First-principles data

| Compound | Space group | Functional | Remark | Result |
|---|---|---|---|---|
| tetragonal LiZnPSe$_{4}$ | I-4 | DFT-PBEsol | - | hole mass (harmonic mean over directions) 0.694 m_e; shear modulus (Hill average) 11.72 GPa; Young's modulus (Hill average) 30.59 GPa; elastic constant C11 41.74 GPa; elastic constant C12 13.32 GPa |
| orthorhombic NaLi$_{2}$Zr$_{3}$Rh$_{3}$Sn$_{3}$ | Imm2 | WC | doubtful | hole mass (harmonic mean over directions) 0.983 m_e |
| orthorhombic La$_{2}$Ga$_{2}$O$_{2}$Se$_{3}$S | Pmc2$_{1}$ | HSE12s+SOC | - | hole mass (harmonic mean over directions) 0.487 m_e; energy of mixing from LaGaOS2 and LaGaOSe2 in the Pbcm structure 6.902 meV/atom |
| monoclinic KTlCu$_{2}$Br$_{2}$Cl$_{2}$ | C2 | DFT-PBEsol | - | hole mass (harmonic mean over directions) 1.809 m_e; highest zone-centre vibration of the computed cell 387.4 cm⁻¹; energy of mixing from KTlCu2Cl4 and KTlCu2Br4 in the I222 structure 3.264 meV/atom |
| monoclinic ordered Sc$_{0.6}$Ga$_{0.4}$N | C2/m | DFT-r2SCAN | - | hole mass (harmonic mean over directions) 0.515 m_e |
| trigonal Ca$_{2}$MgTe$_{3}$ | P-3m1 | vdW-DF3-opt2 | - | hole mass (harmonic mean over directions) 0.342 m_e; shear modulus (Hill average) 26.28 GPa; Young's modulus (Hill average) 65.42 GPa; elastic constant C11 74.87 GPa; elastic constant C12 24.60 GPa |
| monoclinic PtS$_{2}$Cl$_{2}$ | C2/m | r2SCAN+D3(BJ) | doubtful | hole mass (harmonic mean over directions) 0.653 m_e |
| triclinic Au$_{2}$Hg$_{2}$Sc$_{2}$TeS$_{5}$ | P1 | DFT-r2SCAN | doubtful: two programs disagree under PBEsol | hole mass (harmonic mean over directions) 1.282 m_e |